{"formula": "self-trapped holes (a peroxide at charge +2) in amorphous InGaZnO4 (cooled at 3 K/ps)", "case": "on atoms within a few Å of an O site at the top of the valence band, originally bonded to Ga at 1.86 Å, Zn at 2.01 Å, Ga at 2.08 Å, Zn at 2.16 Å", "xc": "HSE06", "remark": "a learned potential made the glass; not checked against measurements, and a related check on crystals missed; one site in one model", "E_CBM - E(2+/0) [eV]": 1.54, "E(2+/0) - E_VBM [eV]": 1.02}
{"formula": "O interstitial in 1:1:2 (In:Ga:Zn) amorphous In-Ga-Zn oxide", "case": "at a site where it rests at charge 0 as a peroxide ion, with O bonded to In at 2.17 Å, Zn at 2.25 Å, In at 2.31 Å, and O bonded to Zn at 1.95 Å, In at 2.12 Å", "xc": "HSE06", "remark": "a learned potential made the glass; not checked against measurements, and a related check on crystals missed; a single hole may be bound too weakly; one site in one model", "E_CBM - E(0/-) [eV]": 0.91, "E_CBM - E(-/2-) [eV]": 1.48, "acceptor ionization energy (0/-) [eV]": 1.56, "E(-/2-) - E_VBM [eV]": 0.98}
{"formula": "interstitial H in amorphous In2O3 (in cells of 150 atoms)", "case": "150-atom sample no. 1", "xc": "DD-PBE0", "remark": "a learned potential made the glass; not checked against measurements", "charge transition level ε(+1/-1) below the CBM using the lowest-energy site of each charge state (-1 state restricted to the hydride) [eV]": -1.25, "EC − ε(+1/-1) with each charge state at its lowest-energy site [eV]": -0.65}
{"formula": "O-vacancy defect in an a-In-Ga-O film composition of In:Ga = 1:1 (atomic)", "case": "mean over sites", "xc": "HSE06 (relaxed in HSE06)", "remark": "a learned potential made the glass; not checked against measurements; the RPA puts such levels lower in energy; some of its traps are shallow in r2SCAN, and may ionise in a larger cell", "E_CBM - E(2+/0) [eV]": -0.27}
{"formula": "interstitial H in amorphous Sn-Zn oxide (Sn:Zn = 1:1)", "case": "mean over sites", "xc": "HISS", "remark": "a learned potential made the glass; not checked against measurements; some of its traps are shallow in r2SCAN, and may ionise in a larger cell", "E_CBM - E(+/-) [eV]": -0.38, "depth of the ε(+1/-1) transition level below the CBM, after any downhill hop at each charge [eV]": -0.38}
{"formula": "O interstitial in 1:3:2 (In:Ga:Zn) amorphous In-Ga-Zn oxide", "case": "at a site where it rests at charge 0 as a peroxide ion, with O bonded to Ga at 1.92 Å, Zn at 2.12 Å, and O bonded to Ga at 1.89 Å, Zn at 2.00 Å", "xc": "HISS", "remark": "a learned potential made the glass; not checked against measurements, and a related check on crystals missed; a single hole may be bound too weakly; one site in one model; includes a lasting rearrangement of the glass", "E_CBM - E(-/2-) [eV]": 2.07, "E(-/2-) - E_VBM [eV]": 1.70}
{"formula": "self-trapped holes (a peroxide at charge +2) in amorphous In-Ga-Zn oxide (In:Ga:Zn = 2:3:1)", "case": "on atoms within a few Å of an O site at the top of the valence band, originally bonded to Ga at 1.90 Å, Zn at 1.96 Å, In at 2.09 Å", "xc": "HSE06 (relaxed in HSE06)", "remark": "a learned potential made the glass; not checked against measurements, and a related check on crystals missed; one site in one model", "E_CBM - E(2+/0) [eV]": 1.59, "E_CBM - E(2+/+) [eV]": 1.09, "E(2+/0) - E_VBM [eV]": 1.30, "E(2+/+) - E_VBM [eV]": 1.80}
{"formula": "H interstitial in 3:1:2 (In:W:Zn) amorphous In-W-Zn oxide", "case": "155-atom sample no. 1", "xc": "HSE06", "remark": "a learned potential made the glass; not checked against measurements; the RPA puts such levels lower in energy", "charge transition level ε(+1/-1) below the CBM using the lowest-energy site of each charge state (-1 state restricted to the hydride) [eV]": -0.34, "EC − ε(+1/-1) with each charge state at its lowest-energy site [eV]": -0.03}
{"formula": "oxygen vacancy (V_O) in amorphous indium aluminum zinc oxide with In:Al:Zn = 3:1:2", "case": "mean over sites", "xc": "r2SCAN", "remark": "a learned potential made the glass; not checked against measurements; the RPA puts such levels lower in energy; some of its traps are shallow in r2SCAN, and may ionise in a larger cell", "E_CBM - E(2+/0) [eV]": -0.46, "depth of the ε(+2/0) transition level below the CBM, after any downhill hop at each charge [eV]": -0.62, "(+2/0) level depth below EC, both charge states fixed at one site [eV]": -0.25}
{"formula": "ferroelectric TaLiO3", "sg": "R3c, no. 161", "case": "Y_Li", "xc": "DD-RSH-CAM", "E_CBM - E(2+/+) [eV]": 0.60}
{"formula": "2H-WS2", "sg": "P63/mmc", "case": "interstitial Ti", "xc": "HSE06", "remark": "a lower state may be missing; a less sure level; may be too deep; less sure for a partly filled d or f shell; this method missed its lab check", "donor ionization energy (+/0) [eV]": 0.11}
{"formula": "amorphous indium tin oxide (In:Sn = 9:1 in atomic ratio) with interstitial hydrogen", "case": "mean over samples", "xc": "HSE06", "remark": "a learned potential made the glass; not checked against measurements; the RPA puts such levels lower in energy", "charge transition level ε(+1/-1) below the CBM using the lowest-energy site of each charge state (-1 state restricted to the hydride) [eV]": -1.48}
{"formula": "Cl on S's site in free-standing monolayer PdS2 (pentagonal)", "xc": "r²SCAN+rVV10", "remark": "such values missed their lab check", "E_CBM - E(0/-) [eV]": 0.13}
{"formula": "amorphous indium hafnium oxide (In:Hf = 5:1 in atomic ratio) with interstitial hydrogen", "case": "155-atom sample no. 4", "xc": "r2SCAN", "remark": "a learned potential made the glass; not checked against measurements; the RPA puts such levels lower in energy", "charge transition level ε(+1/-1) below the CBM using the lowest-energy site of each charge state (-1 state restricted to the hydride) [eV]": -1.07, "EC − ε(+1/-1) with each charge state at its lowest-energy site [eV]": -0.28}
{"formula": "interstitial H in amorphous In-W oxide (In:W = 14:1)", "case": "156-atom sample no. 2", "xc": "HSE06", "remark": "a learned potential made the glass; not checked against measurements; the RPA puts such levels lower in energy", "charge transition level ε(+1/-1) below the CBM using the lowest-energy site of each charge state (-1 state restricted to the hydride) [eV]": -0.88, "EC − ε(+1/-1) with each charge state at its lowest-energy site [eV]": -0.63}
{"formula": "self-trapped holes (a peroxide at charge +2) in amorphous In-Ga oxide (In:Ga = 1:5)", "case": "on atoms within a few Å of an O site at the top of the valence band, originally bonded to Ga at 1.85 Å, Ga at 1.90 Å, In at 2.23 Å", "xc": "r2SCAN", "remark": "a learned potential made the glass; not checked against measurements, and a related check on crystals missed; one site in one model", "E_CBM - E(2+/0) [eV]": 2.00, "E(2+/0) - E_VBM [eV]": 0.15}
{"formula": "O-vacancy defect in an a-In-Ga-O film composition of In:Ga = 1:2 (atomic)", "case": "mean over samples", "xc": "HSE06", "remark": "a learned potential made the glass; not checked against measurements; the RPA puts such levels lower in energy", "EC − ε(+2/0) with each charge state at its lowest-energy site [eV]": -0.15}
{"formula": "amorphous indium tin oxide (In:Sn = 5:1 in atomic ratio) with interstitial hydrogen", "case": "155-atom sample no. 2", "xc": "DD-PBE0", "remark": "a learned potential made the glass; not checked against measurements; corrected for the glass's own relaxation", "charge transition level ε(+1/-1) below the CBM using the lowest-energy site of each charge state (-1 state restricted to the hydride) [eV]": -1.11, "EC − ε(+1/-1) with each charge state at its lowest-energy site [eV]": -0.78}
{"formula": "Cl on N's site beside Cl on N's site in free-standing monolayer h-BN", "xc": "rev-vdW-DF2", "remark": "the same atoms are lower as another defect; the conduction band edge is a weakly bound state; an unsure charge correction; such values missed their lab check", "E_CBM - E(2+/+) [eV]": 5.42, "E_CBM - E(-/2-) [eV]": -1.04}
{"formula": "amorphous indium gallium oxide (In:Ga = 2:1 in atomic ratio) with interstitial oxygen", "case": "at a site where it rests at charge 0 as a peroxide ion, with O bonded to In at 2.18 Å, In at 2.23 Å, In at 2.26 Å, and O bonded to In at 2.17 Å, In at 2.43 Å, In at 2.56 Å", "xc": "HSE06 (relaxed in HSE06)", "remark": "a learned potential made the glass; not checked against measurements, and a related check on crystals missed; the RPA puts such levels lower in energy; one site in one model", "E_CBM - E(0/2-) [eV]": 1.04}
{"formula": "H interstitial in 3:1:2 (In:Sn:Zn) amorphous In-Sn-Zn oxide", "case": "145-atom sample no. 2", "xc": "HISS", "remark": "a learned potential made the glass; not checked against measurements", "charge transition level ε(+1/-1) below the CBM using the lowest-energy site of each charge state (-1 state restricted to the hydride) [eV]": -0.79, "EC − ε(+1/-1) with each charge state at its lowest-energy site [eV]": -0.42}
{"formula": "F on O's site in amorphous In-Ga-Zn oxide (In:Ga:Zn = 2:1:2)", "case": "at an O site originally bonded to Zn at 2.00 Å, Zn at 2.10 Å, In at 2.15 Å, In at 2.18 Å", "xc": "HSE06", "remark": "a learned potential made the glass; not checked against measurements; one site in one model; includes a lasting rearrangement of the glass", "E_CBM - E(+/-) [eV]": -1.46}
{"formula": "F_O in amorphous In-Ga-Zn-O (In:Ga:Zn = 5:1:6)", "case": "at an O site originally bonded to Ga at 1.84 Å, In at 2.06 Å, In at 2.16 Å", "xc": "HSE06", "remark": "a learned potential made the glass; not checked against measurements; one site in one model; one of its charges may have a lower form; includes a lasting rearrangement of the glass", "E_CBM - E(+/-) [eV]": -0.93}
{"formula": "one H trapped in an O vacancy in amorphous SnO2", "case": "mean over sites", "xc": "HISS", "remark": "a learned potential made the glass; not checked against measurements; some of its traps are shallow in r2SCAN, and may ionise in a larger cell; at some sites another trap is over 1 eV lower", "E_CBM - E(+/-) [eV]": -0.63, "depth of the ε(+1/-1) transition level below the CBM, after any downhill hop at each charge [eV]": -1.05}